Computed values

monoclinic Cs$_2$Cu$_2$TeSe (Pm) was studied in LDA (remark: doubtful: it includes the strain energy of another functional's geometry), where its E$_{mix}$ (ref. CsCuSe and CsCuTe, both Cmcm) equals 4.531 meV atom⁻¹.